HSE06 (relaxed in HSE06) run on an O vacancy in amorphous In-Ga-Zn oxide (In:Ga:Zn = 2:1:2), 27 sampled sites that can trap electrons, Fermi level at the conduction band minimum (remark: a learned potential made the glass; not checked against measurements) finished: percentage of sites whose stable charge state is 0 = 19 %
r2SCAN meta-GGA run on an O vacancy in amorphous InGaZnO4 (cooled at 3 K/ps), 31 sampled sites that can trap electrons, Fermi level at the conduction band minimum (remark: a learned potential made the glass; not checked against measurements) finished: percentage of sites whose stable charge state is 0 = 13 %